PBE0@PBE predicts that O6Pb3Se [P2_1/m] has a computed minimum direct energy gap of 4.284 eV.
TPSS gives In3N8Sc2Y3 [Pm] a computed minimum direct energy gap of 1.352 eV.
PBE gives O4RbScTi [I4mm] a computed minimum direct energy gap of 2.349 eV.
HSE06@PBE gives Cd2ZnSSe2 [Cm] (+2% biaxial strain in the (100) plane, other dimensions held) (remark: doubtful: the k-mesh, or the interpolation on it, may be too coarse) a computed minimum direct energy gap of 1.521 eV.
GW (G₀W₀@PBE) predicts that anatase TiO2 [I41/amd] (-1% biaxial strain in the (001) plane) has a computed minimum direct energy gap of 4.031 eV. Experiment gives unstrained TiO2 (anatase, I41/amd) a smallest direct gap of 3.5 eV.
HSE06 predicts that KLiOS [P3m1] has a computed minimum direct energy gap of 1.888 eV.
WC predicts that ordered Hf0.25Ti0.75O2 [Cm] (-1.2% biaxial strain in the (001) plane) has a computed minimum direct energy gap of 3.074 eV.
r2SCAN predicts that MgSb2Si [Pna2_1] has a computed minimum direct energy gap of 1.290 eV.
HSE06@PBE predicts that Li7NbO6 [R3] (-2% biaxial strain in the (0001) plane) has a computed minimum direct energy gap of 6.146 eV.
r2SCAN predicts that InN6Sc5 [P4/mmm] has a computed minimum direct energy gap of 0.547 eV.
PBEsol gives ordered Hf0.5Zr0.5O2 [Pban] (+1% biaxial strain in the (100) plane) a computed minimum direct energy gap of 4.237 eV.
PBEsol gives La4Zr3O12 [R-3] (+1.6% biaxial strain in the (10-10) plane) a computed minimum direct energy gap of 3.839 eV.
HSE06@PBE predicts that C2SiZr [P6_3mc] has a computed minimum direct energy gap of 1.367 eV.
LDA gives Al2GaInSb4 [P-4m2] a computed minimum direct energy gap of 0.558 eV.
r2SCAN gives LaLuAl2O6 [Fm-3m] a computed minimum direct energy gap of 3.796 eV.
LDA gives La2PbSnO6 [R-3] a computed minimum direct energy gap of 2.644 eV.
r2SCAN gives Ge5Si [Imm2] a computed minimum direct energy gap of 0.904 eV.
PBEsol gives HfO2 [P4_2/nmc] (-3% biaxial strain in the (001) plane) a computed minimum direct energy gap of 4.631 eV. In experiments on unstrained HfO2 (phase not stated), the smallest direct gap is 5.9 eV.
PBE gives Hg3Zn5S8 [P3m1] (+3% biaxial strain in the (0001) plane, other dimensions held) a computed minimum direct energy gap of 0.452 eV.
PBE0@PBE predicts that CO4Si [C2] (at 7.5 GPa) has a computed minimum direct energy gap of 7.717 eV.
r²SCAN+rVV10 gives Ge3N8Si2Sn [Pm] (+6.75% shear strain between [001] and [010]) a computed minimum direct energy gap of 2.686 eV.
LDA predicts that ordered Hf0.25Zr0.75O2 [P-42m] (+2% biaxial strain in the (001) plane, other dimensions held) has a computed minimum direct energy gap of 3.814 eV.
SCAN gives ordered Sn0.25Si0.75 [R3m] (-3% uniaxial strain along [0001]) a computed minimum direct energy gap of 0.567 eV.
HSE06@PBE predicts that CdMg6O8Zn [P2/m] has a computed minimum direct energy gap of 4.410 eV.